Calculated properties

SnHfSi$_2$O$_8$ in Cmm2, No. 35 was studied in DFT (PBEsol), where its cell volume per atom equals 10.0 Å3/atom.

Within DFT-LDA, Ga2Te3 in Cc is found to have a cell volume per atom of 29.6 Å3/atom.

Within MS0, Li3PS4 in I-42m is found to have a cell volume per atom of 19.2 Å3/atom.

Ca4Ga6O13 in I-43m was studied in DFT-LDA, where its cell volume per atom equals 15.5 Å3/atom.

Ba$_2$ScO$_3$F in P4/nmm, No. 129 (under uniaxial strain of -1.6% in the [001] direction) was studied in r2SCAN meta-GGA, where its cell volume per atom equals 16.6 Å3/atom.

Within BLYP, BaSr$_2$CdTe$_4$ in Cmmm, No. 65 is found to have a cell volume per atom of 39.6 Å3/atom.

Sr$_2$AgAuCu$_2$Si$_4$ in C222, No. 21 was studied in HSE06 hybrid DFT, where its cell volume per atom equals 18.8 Å3/atom.

Within MACE-MPA-0 (machine-learned potential), Ca$_2$ScTaO$_6$ in P4/mmm, No. 123 is found to have a cell volume per atom of 13.2 Å3/atom.